trigonal Ni2Al3 [P-3m1], Be impurity, rich limits from the elemental reference phases or the onset of spontaneous vacancy formation, neglecting secondary compound phases / r2SCAN (remark: this method missed its lab check; this route is in doubt) / activation energy for Ni-vacancy-mediated diffusion at equilibrium under Ni-rich conditions, referenced to the most stable site: 6.18 eV / equilibrium activation energy for diffusion by the Al vacancy mechanism, relative to its most stable site (Ni-rich limit): 3.25 eV / equilibrium activation energy for diffusion by the Ni vacancy mechanism, relative to its most stable site (Al-rich limit): 3.18 eV / activation energy for Al-vacancy-mediated diffusion at equilibrium under Al-rich conditions, referenced to the most stable site: 5.57 eV